Simulation summary

As2Se3 (arsenic selenide) (space group C2/m), K(i) defect; HSE06 (remark: this charge state isn't settled); K–Se nearest-neighbour bond length for charge +1 2.94 Å